First-principles data

compound; space group; method; calculated bandgap energy [eV]
Pb4TeSO10; Cm, monoclinic; HSE; 2.9